low-density amorphous InGaZnO4 (5.53 g/cm³), H atom (neighbours Zn at 1.66 Å (which has 3 O), Ga at 1.67 Å (3 O); nearest O at 2.80 and 2.83 Å) at an O vacancy holding one H (charge +1; as H on metal; the missing O was bonded to 1 Ga and 2 Zn; nearest metals Ga at 1.7 Å, Zn at 2.0 Å, Ga at 3.0 Å, Zn at 3.1 Å and Ga at 3.7 Å) | HSE06 on r²SCAN geometries (remark: such values missed their lab check, which had only other elements; a learned potential made the glass) | quadrupole coupling C_Q of ²H: 0.079 MHz | field-gradient asymmetry η: 0.33